Relaxed structures from a DFT study of the reaction O-InMe2* + N2O → O-InMe(OMe)* + N2 (oxidant's insertion; following O-H* + InMe3 → O-InMe2* + CH4; the grafted In is bonded to one O and one OH of the surface) on hydroxylated bixbyite In2O3(111), with 3.4 bridging OH per nm²

They can include metastable forms, forms that only their symmetry keeps from distorting, and reference structures, such as a clean host or a free molecule. Many lattices were held, and may come from another functional. Learned potentials proposed many of the starting structures, and made any amorphous part.

A slab (2 C, 17 H, 49 In and 78 O atoms), relaxed in r2SCAN+rVV10 with the first 49 atoms held:
146
Lattice="14.3236 0 0 -7.1618 12.4046 0 0 0 25" pbc="T T F"
H 4.276 0.312 6.001
H 11.913 3.546 6
H 5.291 8.563 6
H 0.086 6.326 6.257
H -1.729 9.163 6.256
H 1.632 9.319 6.257
O 4.125 0.157 6.938
O 12.12 3.493 6.937
O 5.232 8.755 6.94
O -0.043 6.332 7.211
O 1.694 9.202 7.211
O -1.659 9.272 7.21
O 3.449 5.996 7.622
O -3.697 6.417 7.621
O 0.241 12.394 7.621
O 8.838 3.029 7.812
O 5.363 3.233 7.812
O 7.277 6.14 7.812
O 10.528 0.131 7.859
O 2.008 3.218 7.858
O 8.942 9.053 7.859
In -1.904 5.331 8.169
In 3.492 8.091 8.17
In -1.595 11.385 8.169
In 3.666 1.933 8.328
In 7.031 1.986 8.265
In 10.812 2.209 8.328
In 9.084 5.096 8.264
In 5.364 5.319 8.264
In 7 8.26 8.328
In -0.003 8.269 8.389
In 1.7 5.216 8.525
In -3.497 8.32 8.525
In 1.79 11.269 8.525
In 0.347 2.245 8.673
In -5.394 10.978 8.673
In 5.04 11.583 8.672
O 1.87 0.644 8.817
O 12.826 1.298 8.816
O 6.782 10.46 8.818
O -0.257 4.351 9.133
O 3.517 10.007 9.134
O -3.268 10.448 9.133
O 5.279 0.783 9.196
O 11.002 4.181 9.196
O 5.197 7.437 9.195
O -1.653 7.294 9.305
O 1.667 7.327 9.305
O -0.021 10.185 9.306
O 7.326 2.228 10.347
O 5.446 4.938 10.337
O 8.72 5.19 10.346
O 3.472 2.352 10.534
O 7.452 8.205 10.53
O 10.541 1.832 10.556
O 1.94 4.887 10.693
O -3.903 8.277 10.702
O 1.957 11.652 10.715
O 0.296 2.028 10.848
O -5.552 11.142 10.844
O 5.266 11.645 10.853
In 2.046 0.871 11.188
In 5.388 1.309 11.195
In 12.547 1.35 11.165
In 10.496 4.036 11.216
In 5.563 7.079 11.221
In 6.896 10.178 11.187
In 0 4.148 11.318
In -3.58 10.336 11.327
In 3.579 10.33 11.328
In 7.157 4.119 11.383
In 0.264 10.481 11.444
In 3.81 4.229 11.484
In 1.78 6.932 11.462
In 8.903 6.978 11.483
In -2.061 7.388 11.47
In 8.77 1.183 11.55
O -0.291 6.261 11.786
O 1.857 9.033 11.79
O -1.591 9.537 11.803
O -1.929 3.403 11.942
O 5.196 9.043 11.985
O -3.266 12.393 11.972
O 6.851 0.052 12.105
O 3.757 6.434 12.144
O 10.837 5.917 12.151
O 5.596 3.035 12.411
O 8.887 3.264 12.415
O 6.99 6.018 12.397
O 1.619 0.974 13.336
O 12.671 0.974 13.291
O 7.257 10.457 13.296
O 0.27 3.962 13.496
O 3.309 4.085 13.49
O 9.025 7.467 13.49
O -3.877 10.185 13.496
O 3.556 10.674 13.484
O 9.06 0.747 13.662
O 1.485 7.002 13.825
O -1.863 7.621 13.816
O 0.362 10.264 13.934
In -0.34 6.039 13.984
In 2.101 9.103 13.97
In -1.785 9.678 13.995
In -1.679 3.073 14.114
In -3.74 12.342 14.138
In 7.125 0.075 14.233
In 5.382 9.475 14.182
In 7.139 12.368 14.264
In 3.49 6.08 14.356
In 10.652 6.337 14.358
In 10.96 0.175 14.454
In 1.867 2.938 14.504
In 8.948 2.954 14.505
In 5.186 3.194 14.485
In 7.271 6.295 14.479
In 8.756 9.288 14.486
O -1.996 5.068 14.816
O 3.784 8.164 14.796
O -1.856 11.615 14.822
O 7.007 2.131 14.939
O 8.942 5.043 14.935
O 5.451 5.252 14.933
O 10.893 2.301 15.012
O 3.651 1.843 15.077
O 6.922 8.295 15.089
O 5.55 11.389 15.338
O 0.011 1.961 15.42
O -5.452 11.399 15.435
O 2.15 4.81 15.718
O -4.073 8.135 15.718
H -0.162 1.945 16.37
H -5.39 11.518 16.39
O 2.992 11.978 16.398
H 2.295 4.798 16.669
H -4.202 7.994 16.661
H 9.787 0.357 16.825
H 3.883 8.83 17.293
In 4.869 11.343 17.382
H 12.377 1.621 17.553
H 5.604 8.754 17.676
C 4.67 9.272 17.907
H -0.479 0.833 18.22
C 12.75 0.815 18.193
H 4.434 9.146 18.965
H 12.396 0.994 19.21

A slab (2 C, 17 H, 49 In and 78 O atoms), relaxed in r2SCAN+rVV10 with the first 49 atoms held:
146
Lattice="14.3236 0 0 -7.1618 12.4046 0 0 0 25" pbc="T T F"
H 4.276 0.312 6.001
H 11.913 3.546 6
H 5.291 8.563 6
H 0.086 6.326 6.257
H -1.729 9.163 6.256
H 1.632 9.319 6.257
O 4.125 0.157 6.938
O 12.12 3.493 6.937
O 5.232 8.755 6.94
O -0.043 6.332 7.211
O 1.694 9.202 7.211
O -1.659 9.272 7.21
O 3.449 5.996 7.622
O -3.697 6.417 7.621
O 0.241 12.394 7.621
O 8.838 3.029 7.812
O 5.363 3.233 7.812
O 7.277 6.14 7.812
O 10.528 0.131 7.859
O 2.008 3.218 7.858
O 8.942 9.053 7.859
In -1.904 5.331 8.169
In 3.492 8.091 8.17
In -1.595 11.385 8.169
In 3.666 1.933 8.328
In 7.031 1.986 8.265
In 10.812 2.209 8.328
In 9.084 5.096 8.264
In 5.364 5.319 8.264
In 7 8.26 8.328
In -0.003 8.269 8.389
In 1.7 5.216 8.525
In -3.497 8.32 8.525
In 1.79 11.269 8.525
In 0.347 2.245 8.673
In -5.394 10.978 8.673
In 5.04 11.583 8.672
O 1.87 0.644 8.817
O 12.826 1.298 8.816
O 6.782 10.46 8.818
O -0.257 4.351 9.133
O 3.517 10.007 9.134
O -3.268 10.448 9.133
O 5.279 0.783 9.196
O 11.002 4.181 9.196
O 5.197 7.437 9.195
O -1.653 7.294 9.305
O 1.667 7.327 9.305
O -0.021 10.185 9.306
O 7.326 2.228 10.347
O 5.446 4.938 10.336
O 8.72 5.19 10.346
O 3.472 2.351 10.534
O 7.451 8.205 10.531
O 10.541 1.832 10.556
O 1.94 4.887 10.693
O -3.903 8.277 10.702
O 1.957 11.652 10.715
O 0.296 2.028 10.848
O -5.552 11.143 10.844
O 5.266 11.645 10.853
In 2.046 0.871 11.189
In 5.388 1.309 11.195
In 12.547 1.35 11.165
In 10.496 4.036 11.216
In 5.564 7.079 11.221
In 6.896 10.179 11.188
In 0 4.148 11.318
In -3.58 10.336 11.326
In 3.579 10.329 11.328
In 7.157 4.118 11.383
In 0.265 10.481 11.445
In 8.771 1.183 11.549
In 3.811 4.229 11.483
In 1.781 6.932 11.462
In 8.902 6.979 11.483
In -2.061 7.388 11.47
O -0.291 6.262 11.786
O 1.857 9.033 11.791
O -1.591 9.538 11.803
O -1.929 3.403 11.942
O 5.196 9.044 11.985
O -3.267 12.393 11.972
O 6.851 0.051 12.105
O 3.757 6.434 12.144
O 10.837 5.917 12.151
O 5.597 3.034 12.411
O 8.886 3.265 12.415
O 6.989 6.017 12.397
O 1.617 0.974 13.337
O 12.67 0.973 13.292
O 7.255 10.461 13.298
O 0.27 3.963 13.496
O 3.309 4.085 13.489
O 9.025 7.468 13.49
O -3.879 10.185 13.496
O 3.557 10.673 13.485
O 9.06 0.747 13.66
O 1.486 7.002 13.825
O -1.863 7.621 13.817
O 0.363 10.264 13.932
In -0.34 6.04 13.983
In 2.102 9.102 13.972
In -1.786 9.679 13.994
In -1.68 3.074 14.115
In -3.74 12.341 14.137
In 7.126 0.075 14.232
In 5.381 9.476 14.182
In 7.137 12.369 14.269
In 3.49 6.078 14.356
In 10.652 6.338 14.359
In 10.959 0.176 14.453
In 1.868 2.937 14.503
In 8.947 2.954 14.504
In 5.186 3.193 14.484
In 7.271 6.297 14.479
In 8.754 9.289 14.486
O -1.996 5.069 14.816
O 3.786 8.163 14.798
O -1.856 11.614 14.821
O 7.007 2.13 14.939
O 8.941 5.044 14.933
O 5.452 5.251 14.932
O 10.892 2.303 15.011
O 3.651 1.842 15.077
O 6.92 8.297 15.087
O 5.546 11.389 15.347
O 0.009 1.962 15.42
O -5.453 11.401 15.436
O 2.15 4.808 15.717
O -4.075 8.135 15.718
H -0.165 1.947 16.37
H -5.39 11.518 16.391
O 2.981 11.987 16.394
H 2.292 4.795 16.668
H -4.205 7.994 16.662
H 9.773 0.367 16.816
H 4.28 8.732 17.113
In 4.854 11.361 17.389
H 12.376 1.64 17.545
C 4.605 9.313 17.98
H -0.482 0.847 18.213
C 12.746 0.835 18.188
H 5.549 8.904 18.344
H 3.856 9.24 18.771
H 12.394 1.019 19.205

A slab (2 C, 17 H, 49 In and 78 O atoms), relaxed in r2SCAN+rVV10 with the first 49 atoms held:
146
Lattice="14.3236 0 0 -7.1618 12.4046 0 0 0 25" pbc="T T F"
H 4.276 0.312 6.001
H 11.913 3.546 6
H 5.291 8.563 6
H 0.086 6.326 6.257
H -1.729 9.163 6.256
H 1.632 9.319 6.257
O 4.125 0.157 6.938
O 12.12 3.493 6.937
O 5.232 8.755 6.94
O -0.043 6.332 7.211
O 1.694 9.202 7.211
O -1.659 9.272 7.21
O 3.449 5.996 7.622
O -3.697 6.417 7.621
O 0.241 12.394 7.621
O 8.838 3.029 7.812
O 5.363 3.233 7.812
O 7.277 6.14 7.812
O 10.528 0.131 7.859
O 2.008 3.218 7.858
O 8.942 9.053 7.859
In -1.904 5.331 8.169
In 3.492 8.091 8.17
In -1.595 11.385 8.169
In 3.666 1.933 8.328
In 7.031 1.986 8.265
In 10.812 2.209 8.328
In 9.084 5.096 8.264
In 5.364 5.319 8.264
In 7 8.26 8.328
In -0.003 8.269 8.389
In 1.7 5.216 8.525
In -3.497 8.32 8.525
In 1.79 11.269 8.525
In 0.347 2.245 8.673
In -5.394 10.978 8.673
In 5.04 11.583 8.672
O 1.87 0.644 8.817
O 12.826 1.298 8.816
O 6.782 10.46 8.818
O -0.257 4.351 9.133
O 3.517 10.007 9.134
O -3.268 10.448 9.133
O 5.279 0.783 9.196
O 11.002 4.181 9.196
O 5.197 7.437 9.195
O -1.653 7.294 9.305
O 1.667 7.327 9.305
O -0.021 10.185 9.306
O 5.449 4.938 10.337
O 8.72 5.187 10.348
O 7.328 2.224 10.35
O 3.472 2.351 10.532
O 7.453 8.204 10.531
O 10.54 1.832 10.556
O 1.942 4.886 10.691
O -3.901 8.278 10.704
O 1.957 11.654 10.716
O 0.297 2.028 10.846
O -5.551 11.141 10.843
O 5.266 11.643 10.851
In 2.047 0.871 11.186
In 5.388 1.309 11.194
In 12.547 1.349 11.165
In 10.495 4.034 11.218
In 5.565 7.079 11.222
In 6.896 10.177 11.188
In 0.001 4.147 11.315
In -3.579 10.336 11.329
In 3.58 10.333 11.328
In 7.16 4.115 11.389
In 0.261 10.487 11.436
In 3.813 4.229 11.482
In 1.779 6.929 11.458
In 8.903 6.977 11.485
In -2.061 7.387 11.472
In 8.774 1.184 11.558
O -0.292 6.261 11.783
O 1.846 9.036 11.784
O -1.585 9.54 11.812
O -1.927 3.404 11.937
O 5.194 9.044 11.987
O -3.266 12.392 11.971
O 6.85 0.047 12.109
O 3.756 6.438 12.143
O 10.837 5.917 12.152
O 5.593 3.034 12.409
O 8.889 3.261 12.426
O 6.99 6.016 12.398
O 1.619 0.975 13.332
O 12.67 0.969 13.285
O 7.258 10.456 13.296
O 0.273 3.964 13.49
O 3.31 4.088 13.488
O 9.025 7.464 13.493
O -3.876 10.183 13.496
O 3.552 10.671 13.485
O 9.055 0.739 13.669
O 1.486 6.994 13.817
O -1.861 7.62 13.817
In 2.101 9.086 13.949
In -0.342 6.036 13.98
In -1.783 9.678 14.002
O 0.373 10.265 13.99
In -1.674 3.069 14.107
In -3.743 12.342 14.137
In 7.114 0.088 14.236
In 5.381 9.48 14.185
In 7.139 12.371 14.261
In 3.493 6.079 14.357
In 10.652 6.333 14.361
In 10.954 0.176 14.469
In 1.868 2.939 14.5
In 8.953 2.942 14.526
In 5.184 3.197 14.484
In 7.273 6.293 14.482
In 8.755 9.287 14.485
O -1.996 5.065 14.812
O 3.781 8.167 14.804
O -1.86 11.616 14.823
O 7 2.138 14.931
O 8.943 5.038 14.934
O 5.45 5.255 14.935
O 10.905 2.294 14.997
O 3.65 1.844 15.075
O 6.92 8.296 15.088
O 5.554 11.402 15.338
O 0.012 1.967 15.41
O -5.452 11.401 15.432
O 2.15 4.811 15.716
O -4.072 8.134 15.718
H -0.174 1.954 16.359
H 2.363 11.235 16.371
H -5.39 11.522 16.387
O 2.984 11.971 16.419
H 2.296 4.793 16.667
H -4.202 7.994 16.661
H 3.974 8.822 17.294
In 4.872 11.378 17.389
H 12.318 1.655 17.462
H 5.678 8.819 17.734
C 4.719 9.305 17.93
C 12.717 0.884 18.129
H -0.513 0.927 18.159
H 4.454 9.175 18.98
H 12.351 1.083 19.137

A slab (2 C, 17 H, 49 In and 78 O atoms), relaxed in r2SCAN+rVV10 with the first 49 atoms held:
146
Lattice="14.3236 0 0 -7.1618 12.4046 0 0 0 25" pbc="T T F"
H 4.276 0.312 6.001
H 11.913 3.546 6
H 5.291 8.563 6
H 0.086 6.326 6.257
H -1.729 9.163 6.256
H 1.632 9.319 6.257
O 4.125 0.157 6.938
O 12.12 3.493 6.937
O 5.232 8.755 6.94
O -0.043 6.332 7.211
O 1.694 9.202 7.21
O -1.659 9.272 7.21
O 3.449 5.996 7.622
O -3.696 6.416 7.621
O 0.241 12.394 7.621
O 8.838 3.029 7.812
O 5.363 3.233 7.812
O 7.277 6.14 7.812
O 10.528 0.13 7.859
O 2.008 3.218 7.858
O 8.942 9.052 7.859
In -1.904 5.331 8.169
In 3.492 8.091 8.17
In -1.595 11.385 8.169
In 3.666 1.933 8.328
In 7.031 1.986 8.265
In 10.812 2.209 8.328
In 9.084 5.096 8.264
In 5.364 5.319 8.264
In 7 8.26 8.328
In -0.003 8.269 8.389
In 1.7 5.216 8.525
In -3.497 8.32 8.525
In 1.79 11.269 8.525
In 0.347 2.245 8.673
In -5.394 10.978 8.673
In 5.04 11.583 8.672
O 1.87 0.644 8.817
O 12.826 1.298 8.816
O 6.782 10.46 8.818
O -0.257 4.351 9.133
O 3.517 10.007 9.134
O -3.268 10.448 9.133
O 5.279 0.783 9.196
O 11.002 4.181 9.196
O 5.198 7.437 9.195
O -1.653 7.294 9.305
O 1.667 7.327 9.305
O -0.021 10.185 9.306
O 7.326 2.228 10.347
O 5.445 4.938 10.336
O 8.72 5.191 10.345
O 3.472 2.351 10.534
O 7.451 8.206 10.53
O 10.541 1.832 10.556
O 1.94 4.887 10.693
O -3.903 8.277 10.702
O 1.957 11.652 10.715
O 0.296 2.028 10.848
O -5.552 11.142 10.844
O 5.266 11.646 10.853
In 2.046 0.871 11.19
In 5.388 1.309 11.195
In 12.547 1.35 11.165
In 10.496 4.036 11.216
In 5.563 7.08 11.221
In 6.896 10.179 11.188
In 0 4.148 11.318
In -3.58 10.336 11.326
In 3.579 10.33 11.329
In 7.157 4.119 11.382
In 0.265 10.482 11.446
In 8.771 1.183 11.549
In 3.811 4.228 11.484
In 1.781 6.932 11.462
In 8.902 6.979 11.483
In -2.061 7.388 11.469
O -0.291 6.262 11.785
O 1.858 9.033 11.789
O -1.591 9.538 11.802
O -1.929 3.403 11.941
O 5.196 9.044 11.986
O -3.267 12.392 11.972
O 6.852 0.052 12.106
O 3.757 6.434 12.144
O 10.837 5.917 12.151
O 5.596 3.034 12.411
O 8.886 3.265 12.414
O 6.989 6.018 12.396
O 1.618 0.974 13.337
O 12.671 0.974 13.293
O 7.256 10.459 13.297
O 0.27 3.964 13.496
O 3.309 4.084 13.49
O 9.025 7.468 13.49
O -3.878 10.185 13.496
O 3.556 10.674 13.487
O 9.061 0.748 13.661
O 1.485 7.002 13.825
O -1.863 7.622 13.816
O 0.364 10.265 13.931
In -0.34 6.041 13.983
In 2.102 9.102 13.969
In -1.785 9.679 13.994
In -1.678 3.075 14.115
In -3.74 12.341 14.138
In 7.127 0.076 14.233
In 5.382 9.476 14.183
In 7.138 12.368 14.268
In 3.49 6.078 14.357
In 10.652 6.338 14.358
In 10.961 0.178 14.453
In 1.867 2.936 14.503
In 8.947 2.955 14.503
In 5.186 3.193 14.484
In 7.27 6.297 14.478
In 8.755 9.288 14.486
O -1.996 5.07 14.816
O 3.785 8.163 14.798
O -1.855 11.615 14.822
O 7.007 2.131 14.939
O 8.94 5.044 14.933
O 5.452 5.251 14.933
O 10.893 2.307 15.009
O 3.651 1.842 15.078
O 6.921 8.296 15.088
O 5.548 11.387 15.344
O 0.01 1.963 15.418
O -5.453 11.4 15.436
O 2.151 4.81 15.716
O -4.074 8.135 15.717
H -0.161 1.947 16.37
H -5.392 11.517 16.391
O 2.998 12.022 16.409
H 2.292 4.8 16.668
H -4.205 7.993 16.661
H 9.817 0.42 16.82
H 4.146 8.773 17.133
In 4.865 11.366 17.39
H 12.424 1.641 17.597
C 4.574 9.323 17.975
H -0.412 0.81 18.159
C 12.817 0.813 18.197
H 5.528 8.864 18.24
H 3.901 9.268 18.832
H 12.527 0.975 19.237

A slab (2 C, 17 H, 49 In and 78 O atoms), relaxed in r2SCAN+rVV10 with the first 49 atoms held:
146
Lattice="14.3236 0 0 -7.1618 12.4046 0 0 0 27.5" pbc="T T F"
H 4.276 0.312 6.001
H 11.913 3.546 6
H 5.291 8.563 6
H 0.086 6.326 6.257
H -1.729 9.163 6.256
H 1.632 9.319 6.257
O 4.125 0.157 6.938
O 12.12 3.493 6.937
O 5.232 8.755 6.94
O -0.043 6.332 7.211
O 1.694 9.202 7.21
O -1.659 9.272 7.21
O 3.449 5.996 7.622
O -3.696 6.416 7.621
O 0.241 12.394 7.621
O 8.838 3.029 7.812
O 5.363 3.233 7.812
O 7.277 6.14 7.812
O 10.528 0.13 7.859
O 2.008 3.218 7.858
O 8.942 9.052 7.859
In -1.904 5.331 8.169
In 3.492 8.091 8.17
In -1.595 11.385 8.169
In 3.666 1.933 8.328
In 7.031 1.986 8.265
In 10.812 2.209 8.328
In 9.084 5.096 8.264
In 5.364 5.319 8.264
In 7 8.26 8.328
In -0.003 8.269 8.389
In 1.7 5.216 8.525
In -3.497 8.32 8.525
In 1.79 11.269 8.525
In 0.347 2.245 8.673
In -5.394 10.978 8.673
In 5.04 11.583 8.672
O 1.87 0.644 8.817
O 12.826 1.298 8.816
O 6.782 10.46 8.818
O -0.257 4.351 9.133
O 3.517 10.007 9.134
O -3.268 10.448 9.133
O 5.279 0.783 9.196
O 11.002 4.181 9.196
O 5.198 7.437 9.195
O -1.653 7.294 9.305
O 1.667 7.327 9.305
O -0.021 10.185 9.306
O 7.327 2.226 10.348
O 5.446 4.938 10.337
O 8.721 5.189 10.346
O 3.472 2.351 10.534
O 7.452 8.204 10.53
O 10.541 1.832 10.556
O 1.941 4.887 10.693
O -3.903 8.276 10.702
O 1.957 11.652 10.715
O 0.296 2.028 10.848
O -5.551 11.142 10.843
O 5.266 11.645 10.853
In 2.046 0.871 11.189
In 5.389 1.309 11.195
In 12.546 1.35 11.168
In 10.497 4.035 11.217
In 5.564 7.078 11.221
In 6.896 10.178 11.186
In 0 4.147 11.318
In -3.579 10.336 11.326
In 3.579 10.331 11.328
In 7.158 4.117 11.383
In 0.264 10.481 11.447
In 3.812 4.228 11.484
In 1.781 6.932 11.461
In 8.903 6.978 11.484
In -2.061 7.387 11.468
In 8.772 1.182 11.552
O -0.291 6.261 11.785
O 1.857 9.033 11.791
O -1.591 9.537 11.802
O -1.929 3.402 11.945
O 5.196 9.043 11.983
O -3.266 12.392 11.973
O 6.852 0.051 12.107
O 3.758 6.434 12.145
O 10.838 5.916 12.15
O 5.597 3.034 12.411
O 8.888 3.263 12.416
O 6.99 6.016 12.397
O 1.618 0.974 13.336
O 12.671 0.973 13.294
O 7.259 10.457 13.294
O 0.271 3.962 13.495
O 3.311 4.084 13.49
O 9.026 7.465 13.49
O -3.878 10.185 13.495
O 3.556 10.673 13.486
O 9.062 0.745 13.665
O 1.485 7.002 13.824
O -1.862 7.62 13.814
O 0.363 10.264 13.932
In -0.339 6.039 13.983
In 2.102 9.102 13.971
In -1.786 9.678 13.994
In -1.677 3.073 14.119
In -3.739 12.342 14.138
In 7.125 0.073 14.234
In 5.383 9.472 14.176
In 7.14 12.366 14.265
In 3.49 6.077 14.356
In 10.654 6.336 14.357
In 10.962 0.174 14.458
In 1.868 2.936 14.5
In 8.95 2.951 14.507
In 5.189 3.192 14.486
In 7.271 6.293 14.479
In 8.756 9.286 14.486
O -1.994 5.069 14.819
O 3.786 8.162 14.797
O -1.856 11.612 14.824
O 7.008 2.129 14.939
O 8.943 5.041 14.929
O 5.452 5.25 14.933
O 10.895 2.302 15.016
O 3.652 1.842 15.075
O 6.921 8.294 15.082
O 5.553 11.383 15.339
O 0.011 1.961 15.417
O -5.453 11.399 15.435
O 2.149 4.808 15.715
O -4.072 8.135 15.716
H -0.158 1.943 16.369
H -5.393 11.516 16.39
O 3.007 11.995 16.41
H 2.29 4.797 16.667
H -4.201 7.995 16.66
H 9.814 0.384 16.83
H 4.209 8.745 17.125
In 4.883 11.349 17.386
H 12.424 1.627 17.586
C 4.633 9.299 17.967
H -0.415 0.809 18.171
C 12.814 0.804 18.195
H 5.598 8.858 18.222
H 3.968 9.227 18.829
H 12.509 0.969 19.23

A slab (2 C, 17 H, 49 In, 2 N and 79 O atoms), relaxed in r2SCAN+rVV10 with the first 49 atoms held:
149
Lattice="14.3236 0 0 -7.1618 12.4046 0 0 0 27.5" pbc="T T F"
H 4.276 0.312 6.001
H 11.913 3.546 6
H 5.291 8.563 6
H 0.086 6.326 6.257
H -1.729 9.163 6.256
H 1.632 9.319 6.257
O 4.125 0.157 6.938
O 12.12 3.493 6.937
O 5.232 8.755 6.94
O -0.043 6.332 7.211
O 1.694 9.202 7.21
O -1.659 9.272 7.21
O 3.449 5.996 7.622
O -3.696 6.416 7.621
O 0.241 12.394 7.621
O 8.838 3.029 7.812
O 5.363 3.233 7.812
O 7.277 6.14 7.812
O 10.528 0.13 7.859
O 2.008 3.218 7.858
O 8.942 9.052 7.859
In -1.904 5.331 8.169
In 3.492 8.091 8.17
In -1.595 11.385 8.169
In 3.666 1.933 8.328
In 7.031 1.986 8.265
In 10.812 2.209 8.328
In 9.084 5.096 8.264
In 5.364 5.319 8.264
In 7 8.26 8.328
In -0.003 8.269 8.389
In 1.7 5.216 8.525
In -3.497 8.32 8.525
In 1.79 11.269 8.525
In 0.347 2.245 8.673
In -5.394 10.978 8.673
In 5.04 11.583 8.672
O 1.87 0.644 8.817
O 12.826 1.298 8.816
O 6.782 10.46 8.818
O -0.257 4.351 9.133
O 3.517 10.007 9.134
O -3.268 10.448 9.133
O 5.279 0.783 9.196
O 11.002 4.181 9.196
O 5.198 7.437 9.195
O -1.653 7.294 9.305
O 1.667 7.327 9.305
O -0.021 10.185 9.306
O 7.326 2.227 10.348
O 5.447 4.939 10.337
O 8.722 5.192 10.348
O 3.472 2.352 10.535
O 7.453 8.204 10.532
O 10.542 1.832 10.557
O 1.941 4.887 10.694
O -3.902 8.276 10.703
O 1.955 11.653 10.714
O 0.295 2.028 10.85
O -5.551 11.143 10.843
O 5.264 11.647 10.853
In 2.046 0.871 11.191
In 5.388 1.31 11.195
In 12.546 1.35 11.169
In 10.497 4.036 11.217
In 5.566 7.077 11.221
In 6.895 10.18 11.182
In 0 4.146 11.318
In -3.579 10.337 11.325
In 3.576 10.331 11.325
In 7.16 4.119 11.383
In 0.263 10.482 11.446
In 3.812 4.228 11.484
In 1.781 6.932 11.46
In 8.904 6.98 11.491
In -2.061 7.385 11.468
In 8.77 1.183 11.55
O -0.291 6.259 11.787
O 1.855 9.033 11.79
O -1.591 9.536 11.802
O -1.929 3.402 11.947
O 5.192 9.044 11.975
O -3.266 12.394 11.974
O 6.85 0.051 12.108
O 3.758 6.434 12.144
O 10.838 5.916 12.155
O 5.598 3.035 12.412
O 8.888 3.262 12.415
O 6.993 6.018 12.398
O 1.617 0.972 13.338
O 12.672 0.972 13.298
O 7.252 10.461 13.289
O 0.27 3.961 13.498
O 3.31 4.083 13.489
O 9.031 7.47 13.499
O -3.878 10.187 13.492
O 3.552 10.674 13.481
O 9.061 0.746 13.662
O 1.486 7 13.825
O -1.86 7.618 13.819
O 0.363 10.263 13.935
In -0.339 6.038 13.984
In 2.101 9.1 13.971
In -1.786 9.677 13.99
In -1.677 3.073 14.122
In -3.739 12.342 14.141
In 7.125 0.072 14.236
In 5.376 9.474 14.162
In 7.138 12.364 14.274
In 3.49 6.077 14.355
In 10.654 6.332 14.363
In 10.96 0.174 14.455
In 1.869 2.933 14.5
In 8.948 2.948 14.505
In 5.188 3.192 14.485
In 7.273 6.287 14.483
In 8.749 9.297 14.48
O -1.992 5.069 14.826
O 3.787 8.163 14.794
O -1.856 11.609 14.828
O 7.007 2.127 14.94
O 8.943 5.038 14.924
O 5.451 5.25 14.931
O 10.894 2.302 15.016
O 3.653 1.842 15.076
O 6.911 8.291 15.066
O 5.544 11.37 15.341
O 0.013 1.957 15.423
O -5.453 11.395 15.426
O 2.152 4.807 15.716
O -4.1 8.118 15.714
H -0.147 1.937 16.376
H -5.421 11.46 16.388
O 2.991 12.016 16.402
H 2.3 4.795 16.667
H -3.998 8.103 16.67
H 9.833 0.421 16.818
H 4.635 8.603 17.155
In 4.852 11.312 17.378
H 12.46 1.571 17.577
O 7.777 9.52 17.698
N 7.59 8.353 17.805
N 7.424 7.246 17.913
C 4.421 9.294 17.974
H -0.414 0.722 18.206
C 12.815 0.744 18.201
H 3.356 9.227 18.208
H 4.989 9.006 18.86
H 12.484 0.924 19.226
